First-principles data

Calculations on rhombohedral Lu2B (R-3m) (on the lattice of Gd2B) with HSE yield an electronic DOS in a window of about ±0.2 eV centered on the Fermi energy of 0.696 states/eV per atom and an average Fermi velocity of 3.135 10⁵ m/s.
With HSE, we obtain for tetragonal LaPtAs (I41md) (+3% biaxial strain in the (110) plane, other dimensions held) an electronic DOS in a window of about ±0.2 eV centered on the Fermi energy of 0.329 states/eV per atom, a strain-induced change in total energy of 31.28 meV atom⁻¹ and a mean biaxial stress (tension positive) of 6.836 GPa.
With HSE, we obtain for trigonal GeTe2 (P-3m1) (on the lattice of SiTe2) an electronic DOS in a window of about ±0.2 eV centered on the Fermi energy of 0.466 states/eV per atom and an average Fermi velocity of 6.955 10⁵ m/s.
Calculations on orthorhombic Nb5Sn (Cmmm) with vdW-DF3-opt1 yield an electronic DOS in a window of about ±0.2 eV centered on the Fermi energy of 0.897 states/eV per atom.